Computed values

| compound | space group | method | V/N [Å³ per atom] |
|---|---|---|---|
| BiSbS3 | Pnma | r²SCAN+rVV10 | 26.6 |
| barium palladium oxide BaPd2O3 | I41/amd | r²SCAN | 15.8 |